DFT results

rev-vdW-DF2 on r2SCAN+rVV10 geometries gives the reaction B-N + H2 → B-H + H-N of one molecule with one B-N bond in a-SiBCN (8 at.% H, Si28B24N54C8H10 supercell) (mean from a sample of 3 typical bonds) (remark: the same calculation in r2SCAN+rVV10 missed its lab check on reaction energies; the glass is a bond-switching model; this glass's gap and easiest reactions may be those of defects; at some sites the attacked bond doesn't fully break) an overall reaction energy from the free gas molecule and guest-free glass to the product (negative if downhill) of 0.30 eV.

r2SCAN on HSE06 geometries gives Mg on C's site in C in Fd-3m (charge -1, spin 1/2, about C3v symmetry, nucleus: C with 4 C at 1.52 to 1.55 Å, 2.29 Å from the atom with the most spin, mean of 3 alike) (remark: in a test radical the isotropic part was over 25% off the all-electron value) a ¹³C isotropic hyperfine parameter a_iso of 36.4 MHz and a ¹³C anisotropic hyperfine parameter b (A∥ = a + 2b) of 5.67 MHz.

HSE06 on r2SCAN geometries gives a Ga atom (bonded to 4 O and 1 H; to 4 O without the defect; 1.75 Å from the defect) at interstitial H (charge -1; as H on metal; nearest metals Ga at 1.7 Å, Ga at 1.8 Å, Ga at 2.6 Å, Ga at 3.2 Å and Ga at 3.4 Å) in a-Ga2O3 (remark: such values missed their lab check; a learned potential made the glass; usually not the lowest form at this charge) a NQCC C_Q for Ga-71 of 14.6 MHz.

B2GP-PLYP-D3(BJ)//ωB97X-D3(BJ) gives the gas-phase ion-pair formation e⁻ + EtSH → CH2SH⁺ + CH3⁻ + e⁻ (parent molecule: ethanethiol) (remark: not checked against measurements) a 0 K thermochemical limit for the reaction of 11.02 eV.

harmonic transition-state theory on RPBE//rev-vdW-DF2 gives the reaction Co(tmeda)Cl2* → Co(CH3N(CH3)CH2CHN(CH3)CH3)Cl2* + H* on Al/Co-terminated CoAl(110) (tmeda: tetramethylethylenediamine) a log10 of the reverse reaction rate per site in s⁻¹ at unit coverages and 300 °C of -11.5 and a log10 of the reactive sticking probability at 300 °C of -26.0.

ωB97M-V//ωB97X-D3(BJ) gives gaseous SF5Br (name: bromopentafluorosulfur) a Br 4p character of the excess-electron orbital in the relaxed anion of 44 %, a F 2p character of the excess-electron orbital in the relaxed anion of 26 %, a S 3s character of the excess-electron orbital in the relaxed anion of 20 %, a S 3p character of the excess-electron orbital in the relaxed anion of 8 % and an rms radius of the anion orbital holding the extra electron after geometry relaxation of 1.9 angstrom.

rev-vdW-DF2 predicts that Mo(N(CH3)2)2 adsorbed on Mo(111) (remark: this method missed its lab check) has an E_f (vs. Mo(s), CH4(g), NH3(g), H2(g)) of 0.95 eV.

HSE06 on r2SCAN geometries predicts that a Zn atom (neighbours O at 1.92, 2.02, 2.02 and 2.10 Å; nearest metal Zn at 2.79 Å; 4.15 Å from the defect) at interstitial H (charge 0; as H on metal; nearest metals Zn at 1.7 Å, Ga at 2.4 Å, Zn at 2.5 Å, Ga at 2.8 Å and In at 3.0 Å) in a-InGaZnO4 obtained at a quenching rate of 270 K ps⁻¹ (remark: a learned potential made the glass; the structure isn't a minimum in HSE06; the isotropic part lacks core polarization; this form is never the stable one in HSE06) has a ⁶⁷Zn isotropic hyperfine parameter A_iso of -3.8 MHz, a smallest-magnitude principal value of the ⁶⁷Zn hyperfine tensor of -2.0 MHz, a ⁶⁷Zn hyperfine principal value (intermediate in magnitude) of -4.4 MHz and a zinc-67 principal hyperfine parameter A of largest magnitude of -4.9 MHz.

PBEsol on rescaled r2SCAN geometries predicts that the Cl_Cu–S_Cu defect pair in Cu in Fm-3m, no. 225 (cell with 108 lattice sites, actual separation 3.39 Å, nominal site separation 3.57 Å, 4 mutual host neighbours) (remark: the same calculation in r2SCAN missed its lab check on indium's pairs in Cu and Ag; the interaction reaches far, so further shells and periodic images may matter) has an E_b (positive if bound) of 0.182 eV.

harmonic transition-state theory on r2SCAN+rVV10//rev-vdW-DF2 predicts that the reaction Cu(dmap)2* → Cu(dmap)* + dmap* on Al-terminated θ-CuAl2(001) precovered with 3.8 CH3 per nm² (1.83 nm² cell, dmap: 1-dimethylamino-2-propoxide) (remark: the same calculation in rev-vdW-DF2 missed its lab check on clean surfaces' barriers; the saddle has no imaginary mode on a rigid slab; the surface itself rearranges; the layer rearranges into a higher form than its reference, and a lower one may exist; the search may have missed a lower arrangement of the layer; may be too fast, as any rise to the separated fragments isn't counted) has a log10 of the reactive uptake coefficient at 300 °C, excluding site blocking by the layer of 0.0.

DD-PBE0 gives diffusion of the As interstitial or interstitialcy in bulk diamond-cubic Si (Q = 0) (remark: not checked against measurements) a diffusion barrier of 0.21 eV.

transition-state theory on HSE06-D3(BJ)//r2SCAN+rVV10 predicts that the ligand transfer F* + Hhfac → hfac* + HF, which hands hfac to a top Al atom (originally bonded to 2 O and 2 F) on fluorinated α-Al2O3(0001) with 10.2 F/nm² (in-plane supercell area: 1.37 nm2) (remark: r2SCAN+rVV10 missed its lab check on barriers; the starting site has a lower form) has a log10 r (r in s⁻¹ per free site) from the gas phase at 1 Torr, 150 °C of 3.1, a log10 r (r in s⁻¹ per free site) from the gas phase at 1 Torr, 250 °C of 2.2, a log10 r (r in s⁻¹ per free site) from the gas phase at 1 Torr, 350 °C of 1.7, a common logarithm of the elementary-step rate constant in s⁻¹ at 150 °C, referenced to the adsorbed state of 4.6, a common logarithm of the elementary-step rate constant in s⁻¹ at 250 °C, referenced to the adsorbed state of 6.1 and a common logarithm of the elementary-step rate constant in s⁻¹ at 350 °C, referenced to the adsorbed state of 7.1.